Calculated properties

amorphous Ga-Zn oxide (Ga:Zn = 1:1), Zn atom (neighbours O at 1.89, 1.95, 1.99 and 2.06 Å; nearest metal Ga at 2.82 Å), defect-free, quenched sample 8 by LAK ΔSCF on r²SCAN geometries (remark: not checked against measurements; a learned potential made the glass) => Zn 2p XPS binding energy shift vs. the mean over Zn atoms in the defect-free film 0.04 eV
a-InGaZnO4 at a low density of 5.53 g/cm³, O atom (neighbours In at 2.11 Å (which has 6 O), In at 2.16 Å (6 O), In at 2.17 Å (6 O), In at 2.21 Å (6 O)), undefected host, quenched structure no. 6, broadening width 1 eV, energies corrected to reproduce the experimental peak in ZnO by LAK with a full core hole on r²SCAN geometries (remark: such values missed their lab check; a learned potential made the glass) => E_onset (O K-edge, σ = 0.25 Mb) 532.05 eV, intensity-weighted mean energy of the O K-edge absorption (528–548 eV) 538.28 eV, O K-edge XAS peak position (1st of 2 peaks) 533.8 eV, O K-edge NEXAFS peak energy (2nd peak out of 2) 538.5 eV
hafnon (HfSiO4), W_Si defect by r²SCAN => W–O nearest-neighbour bond length for charge -1 1.92 angstrom, W displacement from the ideal lattice site, charge state -1 0.00 angstrom, W–O nearest-neighbour bond length for charge -3 1.84 angstrom, W displacement from the ideal lattice site, charge state -3 0.38 angstrom, W–O nearest-neighbour bond length for charge -4 1.88 angstrom, W displacement from the ideal lattice site, charge state -4 0.46 angstrom
GaN (F-43m), in tension along [110], other stresses relaxed by r²SCAN => σ_true (tension, ε = 15%) 29.4 GPa, σ_true (tension, ε = 17.5%) 31.6 GPa, σ_true (tension, ε = 20%) 33.2 GPa, σ_true (tension, ε = 22.5%) 34.2 GPa, σ_true (tension, ε = 25%) 34.9 GPa, σ_true (tension, ε = 27.5%) 35.0 GPa